Computed values

* CePdAl₃ (100) surface [I4mm], t_film = 8.5 Å: r2SCAN+D3(BJ) density of states N(E) averaged over approximately EF ± 0.2 eV 1.551 states/eV per atom
* TiPdCuIn (110) surface [F4̄3m], t_film = 8.9 Å: HSE06 computed bandgap 0.00 eV